First-principles data

DFT (r2SCAN) predicts that CaCu₃Ge₂V₂O₁₂ (Pn-3, #201) has a G of 127 GPa and an E-modulus of 324 GPa.
r2SCAN+rVV10 predicts that CoRhZrTe₆ (P2₁/m, #11) has a theoretical band gap of 0.0 eV.